Calculated properties

- SrSiTeO6 (P312), interstitial Au: the study of a defect (r2SCAN, against HSE06's band edges) defect's formation energy in mid-gap, under the growth that favours it 2.51 eV, mid-gap cost of interstitial Au from its element 2.51 eV
- orthorhombic ZnSnN$_2$ (Pna2$_1$, No. 33), Si$_{Sn}$: the study of a defect (r2SCAN, against HSE06's band edges) defect's formation energy in mid-gap, under the growth that favours it 0.62 eV, defect's formation energy in mid-gap on its cheapest site, under the growth that favours it 0.62 eV
- tin tungsten oxide SnWO$_4$ (Pnna, No. 52), Si$_{i}$: the study of a defect (r2SCAN, against HSE06's band edges) defect's formation energy in mid-gap, under the growth that favours it 1.40 eV, interstitial's formation energy in mid-gap, from its element -2.06 eV
- magnesium beryllium tin phosphide MgBeSn$_2$P$_4$ (I$\bar{4}$, No. 82), Ag$_{i}$: the study of a defect (r2SCAN, against HSE06's band edges) defect's formation energy in mid-gap, under the growth that favours it 1.82 eV, interstitial's formation energy in mid-gap, from its element 1.82 eV
- gallium nitride GaN, O$_{i}$: the study of a defect (r2SCAN, against HSE06's band edges) defect's formation energy in mid-gap, under the growth that favours it 5.13 eV, interstitial's formation energy in mid-gap, from its element 1.84 eV
- Zn2SiO4 (Pbca), In on Si's site: the study of a defect (r2SCAN, against HSE06's band edges, with one trapped carrier's self-interaction removed) defect's formation energy in mid-gap, under the growth that favours it 2.84 eV
- AgCd2AlTe4 (I-42m), Sb on Te's site: the study of a defect (r2SCAN+rVV10, against HSE06's band edges, with one trapped carrier's self-interaction removed) defect's formation energy in mid-gap, under the growth that favours it 1.00 eV
- Ag$_2$MgGeSe$_4$ (I$\bar{4}$, No. 82), Ni$_{i}$: the study of a defect (r2SCAN+rVV10, against HSE06's band edges) defect's formation energy in mid-gap, under the growth that favours it 1.61 eV, interstitial's formation energy in mid-gap, from its element 1.15 eV
- wurtz-stannite Cu$_2$CdSiSe$_4$, Ag$_{i}$: the study of a defect (r2SCAN, against HSE06's band edges) defect's formation energy in mid-gap, under the growth that favours it 1.32 eV, interstitial's formation energy in mid-gap, from its element 1.32 eV
- MgZnSi$_2$As$_4$ (I$\bar{4}$, No. 82), Cu$_{Zn}$: the study of a defect (r2SCAN, against HSE06's band edges, with one trapped carrier's self-interaction removed) defect's formation energy in mid-gap, under the growth that favours it 0.06 eV
- lithium zinc chloride Li$_2$ZnCl$_4$ (Fd$\bar{3}$m, No. 227), H$_{i}$: the study of a defect (r2SCAN, against HSE06's band edges) defect's formation energy in mid-gap, under the growth that favours it 1.80 eV
- cadmium beryllium selenide CdBe$_2$Se$_3$ (Fdd2, No. 43), As$_{Se}$: the study of a defect (r2SCAN, against HSE06's band edges, with one trapped carrier's self-interaction removed) defect's formation energy in mid-gap, under the growth that favours it 0.40 eV
- calcium aluminum tin oxide Ca$_2$Al$_2$Sn$_2$O$_9$ (Pbcn, No. 60), F$_{i}$: the study of a defect (r2SCAN, against HSE06's band edges, with one trapped carrier's self-interaction removed) defect's formation energy in mid-gap, under the growth that favours it 2.51 eV, mid-gap cost of interstitial F from its element -0.89 eV
- Ag$_2$CuPO$_4$ (P1, No. 1), Au$_{Cu}$: the study of a defect (r2SCAN, against HSE06's band edges) defect's formation energy in mid-gap, under the growth that favours it 0.90 eV
- CdSnAsP (I212121), interstitial N: the study of a defect (r2SCAN+rVV10, against HSE06's band edges) defect's formation energy in mid-gap, under the growth that favours it 2.95 eV, interstitial's formation energy in mid-gap, from its element 1.92 eV
- Re$_3$Se$_7$Br$_7$ (P31c, No. 159), As$_{Se}$: the study of a defect (r2SCAN+rVV10, against HSE06's band edges) defect's formation energy in mid-gap, under the growth that favours it 1.08 eV